Simulation summary

ωB97X-D3(BJ) predicts that gaseous Hf(OSiH2OSiH2OSiH2OSiH2(cyclo[CHCHCHCHCH]))Cl3 has a dipole moment of 5.40 D.
rev-vdW-DF2 gives gaseous CrC22H38N4, the monomer of Cr2(C11H19N2)4 (C11H19N2 has SMILES CC(C)(C)c1cc(C(C)(C)C)[n-]n1) (from the crystalline phase in P2/c with Z_prim = 4) (remark: the crystal's bond lengths may be wrong, to judge by measurements) a dipole moment of 0.00 D.
rev-vdW-DF2 predicts that gaseous Tb(thd)3(C7H10N2) (C7H10N2 has SMILES CN(C)c1ccncc1) (from the P21 crystal, 2 f.u. per primitive cell) has a dipole moment of 7.59 D, a mean r(Tb–O) of 2.294 Å and a mean r(Tb–N) of 2.533 Å.
ωB97X-D3(BJ) gives gaseous Mg(HCOO)Cp a dipole moment of 0.26 D.
ωB97M-V without VV10//ωB97X-D3(BJ) predicts that gaseous Pt(OH)(Me-amd) (name: (N,N'-dimethylacetamidinato)(hydroxo)platinum) has a dipole moment of 5.23 D.
ωB97X-D3(BJ) gives gaseous GeH3OH a dipole moment of 1.53 D.
ωB97X-D3(BJ) gives gaseous Hf(NH2NH)(CH3O)3 a dipole moment of 2.36 D.
rev-vdW-DF2 predicts that gaseous Ce(dmap)4 (from the P6122 crystal, 6 f.u. per primitive cell) has a dipole moment of 0.00 D, a mean r(Ce–O) of 2.209 Å and a mean r(Ce–N) of 2.848 Å.
ωB97X-D3(BJ) gives gaseous RuH(CH3)2Cp(CO) (remark: a species has a lower, rearranged form) a dipole moment of 2.95 D.
ωB97X-D3(BJ) predicts that gaseous Ta(CH3O)(OH)4 has a dipole moment of 1.48 D.
ωB97X-D3(BJ) gives gaseous GeH3SCH3 a dipole moment of 1.50 D.
ωB97X-D3(BJ) predicts that gaseous RuH(SiCl3)(C6H6) has a dipole moment of 5.35 D.
ωB97X-D3(BJ) gives gaseous CH3SiCl(CH3)SiF2CH3 a dipole moment of 1.73 D.
ωB97M-V without VV10//ωB97X-D3(BJ) predicts that gaseous LaCp2(SH) (name: bis(cyclopentadienyl)(sulfanyl)lanthanum) has a dipole moment of 3.81 D.
ωB97X-D3(BJ) gives gaseous TaH2(CH3O)3 a dipole moment of 1.47 D.
ωB97X-D3(BJ) gives gaseous MoH(CH3)(CO)3 a dipole moment of 2.91 D.
ωB97X-D3(BJ) gives gaseous Co(N(CH3)2)Cl a dipole moment of 4.46 D.
ωB97X-D3(BJ) predicts that gaseous CH3Si(CH3)2GeH2Cl has a dipole moment of 3.32 D.
ωB97X-D3(BJ) predicts that gaseous TiH2Cp2 has a dipole moment of 2.23 D.
ωB97X-D3(BJ) predicts that gaseous Sc(Me-amd)CpI (Me-amd: N,N'-dimethylacetamidinate) has a dipole moment of 4.91 D.
ωB97X-D3(BJ) gives gaseous Ti(SiClF2)CpCl2 a dipole moment of 5.76 D.
scalar-relativistic r2SCAN gives an isolated pair of neutral Lu and Ta atoms (lowest electronic state found, positive if the Ta end is positive) a dipole moment at a separation of 1.5 Å of -0.67 D, a dipole moment at a separation of 1.6 Å of -1.05 D, a dipole moment at a separation of 1.8 Å of -1.84 D, a dipole moment at a separation of 2 Å of -1.47 D and a dipole moment at a separation of 2.2 Å of -0.58 D.
ωB97X-D3(BJ) gives gaseous Pt(SiHClCH3)(CH3)2Cp a dipole moment of 2.86 D.
ωB97X-D3(BJ) gives gaseous Pt(CH3C(O)O)(CH3)3 a dipole moment of 0.41 D.